First-principles data

1. amorphous In-Ga oxide (In:Ga = 2:1), O atom (bonded to 2 In and 1 Ga at 1.87 to 2.20 Å), defect-free, quenched sample 5: r2SCAN with semicore states (remark: such values missed their lab check; a learned potential made the glass) NQCC C_Q for ¹⁷O 4.16 MHz
2. amorphous ternary oxide containing indium and gallium in a mole ratio of 1 to 1, O atom (bonded to 3 Ga; 1.54 Å from the defect) at interstitial H (charge -1; as a hydroxyl; nearest metals Ga at 2.3 Å, Ga at 2.6 Å, In at 2.6 Å, Ga at 2.7 Å and In at 2.7 Å): LAK on r2SCAN geometries (remark: such values missed their lab check; a learned potential made the glass; metals trap two of the electrons, and in HSE06 such forms are almost never as stable as charge +1; includes a lasting rearrangement of the glass) NQCC C_Q for ¹⁷O 4.37 MHz
3. amorphous Ga-Zn oxide (Ga:Zn = 1:1), O atom (bonded to 3 Ga at 1.87 to 1.94 Å), defect-free, quenched sample 4: r2SCAN with semicore states (remark: such values missed their lab check; a learned potential made the glass) NQCC C_Q for ¹⁷O 5.29 MHz
4. amorphous ternary oxide containing indium and zinc in a mole ratio of 1 to 3, O atom (bonded to 1 In and 3 Zn; 2.77 Å from the defect) at an O vacancy holding two H (charge 0; as two H on metals; the missing O was bonded to 1 In and 3 Zn; nearest metals In at 2.0 Å, Zn at 2.1 Å, Zn at 2.1 Å, Zn at 2.3 Å and In at 3.3 Å): r2SCAN (remark: such values missed their lab check; a learned potential made the glass) NQCC C_Q for ¹⁷O 4.73 MHz, electric field gradient asymmetry parameter 0.36